crystal  system  method  remark  result
bare Ge(100), with buckled dimers (p(2×2))  C atom (bonded to 3 H and Ga; one of 3 alike) of intact adsorbed GaMe3, coverage 0.78 per nm²  r²SCAN on r²SCAN+rVV10 geometries  at best metastable, as a reacted form is lower  ground-state Bader charge of C -0.37 e; Bader charge on core-ionised C, counting the hole's positive charge -1.21 e; ΔN_Bader of the adsorbate (core-hole state minus ground state, overestimates charge transfer) 0.16; initial-state ΔBE(C 1s) range across like atoms (max − min) 0.25 eV
clean monoclinic HfO2(-111) surface  C atom (in C12H10Co2O6; bonded to 3 C and Co) of reacted dicobalt hexacarbonyl tert-butylacetylene (rearranged), areal coverage of 0.76 per square nanometer  r²SCAN on r²SCAN+rVV10 geometries  other products may be lower; less sure, as electrons probably drifted into a level that the hole pulls down  Bader charge on core-ionised C, counting the hole's positive charge -1.16 e; ΔN_Bader of the adsorbate (core-hole state minus ground state, overestimates charge transfer) 0.18